gaseous ReMe4⁻, singlet, anion of: tetramethylrhenium by r²SCAN-D4//ωB97X-D3(BJ) -> electronic energy of the triplet state with respect to the singlet state 0.34 eV
gaseous Mo(C6H6)(CO)2, name: (benzene)dicarbonylmolybdenum by B2GP-PLYP-D3(BJ)//ωB97X-D3(BJ) -> electronic energy of the triplet state with respect to the singlet state 0.58 eV
gaseous La(OMe)2⁻, singlet, anion of: dimethoxolanthanum by B2GP-PLYP-D3(BJ)//ωB97X-D3(BJ) -> electronic energy of the triplet state with respect to the singlet state 0.55 eV
gaseous ScMe, name: methylscandium by B2GP-PLYP-D3(BJ)//ωB97X-D3(BJ) -> electronic energy of the triplet state with respect to the singlet state 0.28 eV
gaseous Rh(acac)2⁺, singlet, cation of: bis(acetylacetonato)rhodium by B2GP-PLYP-D3(BJ)//ωB97X-D3(BJ) (remark: a ground state's spin is unsure) -> electronic energy of the triplet state with respect to the singlet state 0.09 eV
gaseous Se(NMe2)⁺, singlet, cation of: (dimethylamido)selenium by ωB97M-V//ωB97X-D3(BJ) -> electronic energy of the triplet state with respect to the singlet state 0.46 eV
gaseous TaFCl2, name: dichlorofluorotantalum by ωB97M-V//ωB97X-D3(BJ) (remark: a ground state's spin is unsure; spin-contaminated) -> electronic energy of the triplet state with respect to the singlet state 0.14 eV
gaseous MoCl4Br⁺, singlet, cation of: bromotetrachloromolybdenum by ωB97M-V//ωB97X-D3(BJ) -> electronic energy of the triplet state with respect to the singlet state 0.38 eV
gaseous MoCl2(CO)3, name: tricarbonyldichloromolybdenum by PBE0-D3(BJ)//ωB97X-D3(BJ) (remark: a ground state's spin is unsure) -> electronic energy of the triplet state with respect to the singlet state 0.07 eV
gaseous RhCp(C2H4), name: (cyclopentadienyl)(ethylene)rhodium by r²SCAN-D4//ωB97X-D3(BJ) -> electronic energy of the triplet state with respect to the singlet state 0.30 eV
gaseous Ta(NtBu)Br, name: bromo(tert-butylimido)tantalum by ωB97M-V//ωB97X-D3(BJ) (remark: a ground state's spin is unsure; spin-contaminated) -> electronic energy of the triplet state with respect to the singlet state 0.14 eV
gaseous TaOBr2⁻, singlet, anion of: dibromooxotantalum by r²SCAN-D4//ωB97X-D3(BJ) -> electronic energy of the triplet state with respect to the singlet state 0.09 eV
gaseous ZrOBr⁻, singlet, anion of: bromooxozirconium by r²SCAN-D4//ωB97X-D3(BJ) -> electronic energy of the triplet state with respect to the singlet state 0.07 eV
gaseous HfCpH2⁻, singlet, anion of: (cyclopentadienyl)dihydridohafnium by B2GP-PLYP-D3(BJ)//ωB97X-D3(BJ) (remark: a ground state's spin is unsure) -> electronic energy of the triplet state with respect to the singlet state 0.12 eV
gaseous TaH2F2⁻, singlet, anion of: difluorodihydridotantalum by PBE0-D3(BJ)//ωB97X-D3(BJ) (remark: a ground state's spin is unsure) -> electronic energy of the triplet state with respect to the singlet state 0.06 eV
gaseous OsOCl⁻, singlet, anion of: chlorooxoosmium by ωB97M-V//ωB97X-D3(BJ) (remark: spin-contaminated) -> electronic energy of the triplet state with respect to the singlet state 0.22 eV, singlet → quintet electronic energy change ΔE 0.43 eV
gaseous Rh(NMe2)2⁻, singlet, anion of: bis(dimethylamido)rhodium by B2GP-PLYP-D3(BJ)//ωB97X-D3(BJ) (remark: a ground state's spin is unsure) -> electronic energy of the triplet state with respect to the singlet state 0.03 eV
gaseous AsBr2⁻, singlet, anion of: arsenic dibromide by r²SCAN-D4//ωB97X-D3(BJ) (remark: a ground state's spin is unsure) -> electronic energy of the triplet state with respect to the singlet state -0.12 eV
gaseous Nb(OH)3, name: trihydroxoniobium by r²SCAN-D4//ωB97X-D3(BJ) (remark: a ground state's spin is unsure) -> electronic energy of the triplet state with respect to the singlet state -0.15 eV
gaseous ReOCl2⁻, singlet, anion of: dichlorooxorhenium by r²SCAN-D4//ωB97X-D3(BJ) -> electronic energy of the triplet state with respect to the singlet state 0.06 eV
gaseous IrO(OH)2⁻, singlet, anion of: dihydroxooxoiridium by PBE0-D3(BJ)//ωB97X-D3(BJ) (remark: a ground state's spin is unsure) -> electronic energy of the triplet state with respect to the singlet state 0.03 eV
gaseous HfH⁺, singlet, cation of: hafnium monohydride by B2GP-PLYP-D3(BJ)//ωB97X-D3(BJ) -> electronic energy of the triplet state with respect to the singlet state 0.14 eV
gaseous ZrCl2(OiPr)⁻, singlet, anion of: dichloro(isopropoxo)zirconium by r²SCAN-D4//ωB97X-D3(BJ) -> electronic energy of the triplet state with respect to the singlet state 0.05 eV
gaseous Mo(OMe)4, name: tetramethoxomolybdenum by B2GP-PLYP-D3(BJ)//ωB97X-D3(BJ) (remark: a ground state's spin is unsure) -> electronic energy of the triplet state with respect to the singlet state 0.05 eV